Computed values

We ran r²SCAN on Cs2Pd(SO4)2 (P-1) and found that its distance to the next valence band is 0.04 eV.
When CsVMoO6 (P3) is calculated with r²SCAN, the distance to the next valence band is 0.13 eV.
We ran r²SCAN+rVV10 on Rb2CdSnBr6 (R-3) and found that its distance to the next valence band is 1.28 eV.
We ran r²SCAN on Sc2InIO8 (Cmmm) and found that its distance to the next valence band is 0.69 eV.
When Na4CaSi2Te6 (C2) is calculated with r²SCAN+rVV10, the distance to the next valence band is 0.01 eV.
When NaLiSnF6 (P-31c) is calculated with r²SCAN, the distance to the next valence band is 0.00 eV.
We ran r²SCAN on Tl4As2O7 (P-3m1) and found that its distance to the next valence band is 0.21 eV.
When BiMgO3 (R3) is calculated with r²SCAN, the distance to the next valence band is 1.34 eV.
We ran r²SCAN on TlIn2F7 (Cmmm) and found that its distance to the next valence band is 1.06 eV.
We ran r²SCAN on KSb4F13 (I-4) and found that its distance to the next valence band is 0.15 eV.
We ran r²SCAN+rVV10 on La2SiCl2 (R-3m) and found that its distance to the next valence band is 0.00 eV.
We ran r²SCAN+rVV10 on K3HCl2 (P-3m1) and found that its distance to the next valence band is 1.99 eV.
When La(SeO3)Cl (Pnma) is calculated with r²SCAN, the distance to the next valence band is 0.00 eV.
We ran r²SCAN+rVV10 on La2AgInSe5 (Pnma) and found that its distance to the next valence band is 0.00 eV.
We ran r²SCAN on SrLaON (P4/mmm) and found that its distance to the next valence band is 0.00 eV.
When Rb3(B12H12)Cl (R-3m) is calculated with r²SCAN, the distance to the next valence band is 0.00 eV.
When LaTmO3 (Pnma) is calculated with r²SCAN, the distance to the next valence band is 0.00 eV.
We ran r²SCAN on MgSO4 (Cmcm) and found that its distance to the next valence band is 0.00 eV.
When Fr3K(TeO3)2 (P-3m1) is calculated with r²SCAN+rVV10, the distance to the next valence band is 0.00 eV.
When C2H2BNF4 (P2_1) is calculated with r²SCAN+rVV10, the distance to the next valence band is 0.05 eV.
We ran r²SCAN+rVV10 on BaMg2Bi2 (Fddd) and found that its distance to the next valence band is 0.08 eV.
When K2IrCuH6 (P-3m1) is calculated with r²SCAN, the distance to the next valence band is 0.00 eV.
We ran r²SCAN on Li2SrPbO4 (I-42m) and found that its distance to the next valence band is 0.00 eV.
We ran r²SCAN+rVV10 on Bi2ZnS4 (Fd-3m) and found that its distance to the next valence band is 0.00 eV.
We ran r²SCAN on Ca2O(SO4) (C2/m) and found that its distance to the next valence band is 0.77 eV.
When Cs2CdBr3Cl (Immm) is calculated with r²SCAN+rVV10, the distance to the next valence band is 0.05 eV.
When Na4Sm3TmS8 (R-3m) is calculated with r²SCAN, the distance to the next valence band is 0.00 eV.
We ran r²SCAN on K2MoAs2O9 (P21/c) and found that its distance to the next valence band is 0.00 eV.
We ran r²SCAN+rVV10 on K3TlI4 (I4/mmm) and found that its distance to the next valence band is 0.94 eV.
When LiCaGaN2 (P2_1/c) is calculated with r²SCAN, the distance to the next valence band is 0.00 eV.
We ran r²SCAN+rVV10 on RbTlCaBr6 (P-31c) and found that its distance to the next valence band is 0.00 eV.
When RbK2ZrF7 (Cm) is calculated with r²SCAN, the distance to the next valence band is 0.00 eV.